Simulation summary

When AlGa5As2Sb4 (C2) is calculated with MN15-L, the theoretical Eg^dir is 1.054 eV.

We ran r2SCAN+D3(BJ) on PtHf3S4Te4 (P2/m) and found that its atomic volume is 26.4 A^3/atom.

When BiNa2RbCs3As (P3m1) is calculated with HSE06, the theoretical energy gap is 0.55 eV.

When Ga2CoRh4Mg (P4/mmm) is calculated with r²SCAN, the atomic volume is 13.5 A^3/atom.